formula; system; functional; remark; ΔE‡ for 10 Å migration from the lowest-energy site [eV]
a-SiOₓ with x = 1.5 and one extra Rh atom; charge 0, mean over cells; r²SCAN+rVV10 on r²SCAN geometries; "not checked against measurements; the glass is a bond-switching model"; 2.22
an extra Ag atom in silicon-rich hydrogenated amorphous silicon nitride (SiN:H) with 13% H; charge +1, mean over cells; HSE06 on r²SCAN geometries; "not checked against measurements; the glass is a bond-switching model; a lower path may be missing"; 1.95
amorphous GeSe₂ with one added Mo atom; charge 0, mean over cells; r²SCAN+rVV10 on r²SCAN geometries; "not checked against measurements; a learned potential made the glass; an electronic state is unsure; the guest binds to a flaw of the glass in some cells; a lower path may be missing"; 2.46
additional Ge atom in phosphosilicate glass (PSG) containing one P atom for every eight Si atoms; charge 0, mean over cells; DD-PBE0 on r²SCAN geometries; "not checked against measurements; the glass is a bond-switching model; a lower path may be missing"; 2.67
interstitial Sr atom in a-SiC:H with 42% H; charge 0, mean over cells; DD-PBE0 on r²SCAN geometries; "not checked against measurements; the glass is a bond-switching model; a lower path may be missing"; 2.92
amorphous ZrO₂ with one added Ir atom; charge 0, mean over cells; DFT-r2SCAN; "not checked against measurements; a learned potential made the glass; a lower path may be missing"; 2.64
interstitial Y atom in a-SiC:H with 42% H; charge +1, mean over cells; DFT-r2SCAN; "not checked against measurements; the glass is a bond-switching model; a lower path may be missing"; 3.02
single Ir impurity atom in densified SiO₂ glass; charge 0, mean over cells; DD-PBE0 on r²SCAN geometries; "not checked against measurements; the glass is a bond-switching model"; 2.09